First-principles data

| formula | symmetry | measured | functional | result |
|---|---|---|---|---|
| barium cobalt niobate (Ba3CoNb2O9) | P-3m1 | - | r²SCAN+U | first-neighbor distance r(Nb–O) 1.92 Å; first-neighbor distance r(Co–O) 2.13 Å; first-neighbor distance r(Ba–O) 2.88 Å |
| Bi2MoSbO8 | Cmmm | - | r²SCAN+U | electron effective mass 0.94 m0 |
| Y12Pd6Bi | Im-3 | - | r2SCAN | Vzz(Y) -4.63 ×10²¹ V/m²; (Vxx − Vyy)/Vzz at the Y site 0.91; Vzz(Pd) -18.4 ×10²¹ V/m²; (Vxx − Vyy)/Vzz at the Pd site 0.85; unsigned quadrupole coupling constant (QCC) of Pd 294 MHz; maximum palladium nuclear quadrupole resonance (NQR) frequency 79.6 MHz |
| Y3RhIn3Sn2 | P-62m | - | r2SCAN | 5p-projected electron count per In site in the occupied bands 2.2; DOS-weighted average of E − EF over occupied In 5p states -3.46 eV; 5s-projected electron count per Sn site in the occupied bands 1.2; DOS-weighted average of E − EF over occupied Sn 5s states -8.19 eV; 5p-projected electron count per Sn site in the occupied bands 3.0; DOS-weighted average of E − EF over occupied Sn 5p states -2.96 eV |
| Y3Fe4Si4 | I-43m | - | r2SCAN | average Bader charge of Y 1.64 e; average Bader charge of Fe -0.32 e; average Bader charge of Si -0.90 e |
| C8H24N7Ta | C2/m | - | HSE06 | calculated minimum direct band gap 3.09 eV; calculated E_gap with SO coupling 3.07 eV; calculated direct band gap with SOC 3.08 eV |
| C12H8BrF3N2O3 | P-1 | - | r²SCAN+rVV10 | energy offset between the first and second valence bands 0.01 eV |
| Y3Mg3RhIr2 | P-62m | - | r2SCAN | product of resistivity and electron mean free path along the least favourable axis 21.4 ×10⁻¹⁶ Ω m² |
| BaAl4Te7 | Pc | - | r²SCAN+rVV10 shifted to the HSE06 gap | refractive index at 589 nm for light polarized along b 2.87; refractive index approximately perpendicular to (001) at a wavelength of 589 nm 2.89; n(589 nm) at 3° from the a axis 2.92 |
| CaZnOSe | Pca21 | - | r2SCAN | electron mass parallel to the c-axis 0.25 m0; me* along b 0.25 m0; me*[100] 0.27 m0 |
| Cs2Ag2Ni(SCN)6·2H2O | P21/c | - | r²SCAN+rVV10 | Ni atomic magnetic moment μ(Ni) 1.67 μ_B |
| PdGe | P63/mmc | - | r2SCAN | Pd 4d partial density of states at the Fermi level per eV per Pd atom 0.23; Ge 4s partial density of states at the Fermi level per eV per Ge atom 0.078; Ge 4p partial density of states at the Fermi level per eV per Ge atom 0.44 |
| LaYIn3 | Cmcm | - | r2SCAN | product of resistivity and electron mean free path along the least favourable axis 51.4 ×10⁻¹⁶ Ω m²; spin polarization P of the electric current 14 % |
| Li2NpPuN4 | I-4m2 | - | r²SCAN shifted to the HSE06 gap | ordinary index no at 589 nm (E ⊥ c) 3.86; nc(589 nm) 3.22 |
| C11b Ti2Pd | - | - | r2SCAN | ħω_p (intraband, unscreened) 4.59 eV; smallest principal value of unscreened ħω_p 3.98 eV; lowest volume plasmon energy Ep 11.07 eV; −ε1/ε2 at 633 nm 0.20; αs (opaque sample) 39 %; visible light transmittance of a 10 nm film 19 % |
| CsBeP | P4/nmm | - | r²SCAN+rVV10 | first-neighbor distance r(Be–P) 2.27 Å; first-neighbor distance r(Cs–P) 3.37 Å |
| TiCuGa | P63/mmc | - | r2SCAN | unsigned quadrupole coupling constant (QCC) of Cu 9.73 MHz; maximum copper nuclear quadrupole resonance (NQR) frequency 4.88 MHz; Vzz(Ga) 8.81 ×10²¹ V/m²; (Vxx − Vyy)/Vzz at the Ga site 0.01; unsigned quadrupole coupling constant (QCC) of Ga 36.4 MHz; maximum gallium nuclear quadrupole resonance (NQR) frequency 18.2 MHz |
| In3VO6 | R-3 | - | r²SCAN+U | ab-plane effective electron mass 0.28 m0; electron mass parallel to the c-axis 0.30 m0 |
| chromium(III) tetraphosphate (Cr2P4O13) | P21/c | - | r²SCAN+U | hole effective mass along the b axis 4.1 m0; hole effective mass mh* at 4° from [100] 27 m0 |
| Nb2Si | P-62m | - | r2SCAN | D(EF) 0.98 per eV per atom |
| calcium indium sulfide (CaIn2S4) | Imma | CaIn2S4 (Fd-3m): band gap 1.98 eV | r2SCAN | calculated E_gap 0.88 eV |
| Sr2CoPoO6 | P21/c | - | r²SCAN+U | me* along b 0.53 m0; electron effective mass at 10° from the normal to the ab plane 0.66 m0; me* (10° from [100]) 0.72 m0 |
| Pb4Cu(SO4)2(OH)6 | P-1 | - | r2SCAN | stiffness coefficient c11 55.9 GPa; stiffness coefficient c12 28.4 GPa; stiffness coefficient c13 37.0 GPa; stiffness coefficient c22 76.7 GPa; stiffness coefficient c23 31.4 GPa; stiffness coefficient c33 79.2 GPa |
| lead(II) hexanoate (C12H22O4Pb) | P-1 | - | r²SCAN shifted to the HSE06 gap with spin–orbit coupling | n(589 nm) at 34° from the a axis 1.66; principal refractive index at 589 nm (37° from b) 1.67; refractive index (589 nm, 43° from c) 1.70 |